## Pb3Sn2ZnS6 in P4mm
r2SCAN meta-GGA results
m_e*: 0.33 m_0

## ordered In0.5Ga0.5S0.5Se0.5 in P-6m2, +1.5% (0001) biaxial strain, out-of-plane dimension fixed
HSE06@PBE results
computed E_g^dir: 1.026 eV

## ordered Cs0.5Rb2.5AuGe4 in Pmm2, (001) plane strained biaxially by -0.8%
SevenNet-l3i5+D3(BJ) (machine-learned potential) results
E_strained − E_unstrained: 0.319 meV/atom
average in-plane stress (tensile positive): -0.204 GPa

## Al12Sb3PAs8 in Cm, (001) plane strained biaxially by +0.5%
PET-OMAD-S (machine-learned potential) results
E_strained − E_unstrained: 0.428 meV/atom
average in-plane stress (tensile positive): 0.558 GPa